Simulation summary

an O vacancy in amorphous In-Ga oxide (In:Ga = 1:5) (mean over sites) was studied in HSE06 + transition-state theory with r2SCAN prefactors (remark: a learned potential made the glass; not checked against measurements), where its log10 of the vacancy hop rate (s⁻¹), lowest-barrier hop, charge state +2, 100 °C equals 3.2, its log10 of the vacancy hop rate (s⁻¹), lowest-barrier hop, charge state +2, 250 °C equals 6.0 and its log10 of the vacancy hop rate (s⁻¹), lowest-barrier hop, charge state +2, 400 °C equals 7.6.

Mo(CO)2 on Mo/N-terminated β-Mo2N(001) was studied in RPBE//rev-vdW-DF2 (remark: the same calculation in rev-vdW-DF2 missed its lab check; the surface itself rearranges), where its energy of formation from Mo(s), CH4(g), H2O(g) and H2(g) equals 3.78 eV.